Calculated properties

We ran DFT (r2SCAN) on an O atom (bonded to 3 In and 1 Zn; 3.22 Å from the defect) at interstitial H (charge +1; as a hydroxyl; nearest metals Zn at 2.3 Å, In at 2.6 Å, In at 2.7 Å, In at 2.8 Å and In at 2.9 Å) in amorphous 5:1:3 indium-gallium-zinc oxide (remark: not checked against measurements; a learned potential made the glass; without the cell's charged background, about 0.2 eV higher per unit of positive charge; with the core hole its sign may differ) and found that its initial-state contribution to the O 1s binding energy shift from the average over O atoms in the defect-free film is 0.10 eV and its initial-state O 1s core-level shift (CLS) from the same atom's binding energy in the pristine structure is 0.08 eV.
When a Ga atom (neighbours O at 1.84, 1.85 and 1.89 Å; nearest metal Ga at 3.17 Å; 3.75 Å from the defect) with the most spin in its sphere at an O vacancy holding two H (charge +1; as one H on metal and a hydroxyl; the missing O was bonded to 3 Ga; nearest metals Ga at 2.0 Å, Ga at 2.2 Å, Ga at 2.6 Å, Ga at 2.7 Å and Ga at 2.9 Å) in am-Ga₂O₃ is calculated with HSE06 on r2SCAN geometries (remark: a learned potential made the glass; this form is never the stable one in HSE06), the spin-up minus spin-down s-electron count in the atomic PAW sphere is 0.150 electrons, the n_p↑ − n_p↓ within the atomic PAW sphere is 0.134 electrons and the d spin density integrated over the atom's PAW sphere is 0.006 electrons.